First-principles data

β-Ga₂O₃, vacancy on the O sublattice adjacent to N incorporated on the O sublattice, charge +2, spin 1/2, on the O site with 4 Ga at a mean 2.01 Å and the O site with 3 Ga at a mean 1.87 Å, about C1 symmetry, nucleus: Ga with 3 O at 1.84 to 1.87 Å and 1 N at 1.89 Å, 1.89 Å from the atom with the most spin / DD-PBE0 on HSE06 geometries / CQ(⁶⁹Ga): 13.2 MHz / site spin magnetisation (Voronoi-cell integration): -0.001 electrons
hexagonal GaN, Ge incorporated on the N sublattice, charge +1, spin 1, about C3v symmetry, nucleus: Ga with 4 N at 1.92 to 1.96 Å, 4.98 Å from the atom with the most spin, mean of 6 alike / PBEsol on HSE06 geometries / CQ(⁶⁹Ga): -8.48 MHz / site spin magnetisation (Voronoi-cell integration): 0.009 electrons
InGaZnO4 [P2/m], F on O's site next to Li on Zn's site, Ga and Zn ordered in rows, charge +2, spin 1, on the O site with 3 In and 1 Zn at a mean 2.12 Å, about C1 symmetry, nucleus: Ga with 5 O at 1.87 to 2.11 Å, 1.91 Å from the atom with the most spin / DD-PBE0 on HSE06 geometries / CQ(⁶⁹Ga): -16.1 MHz / site spin magnetisation (Voronoi-cell integration): -0.011 electrons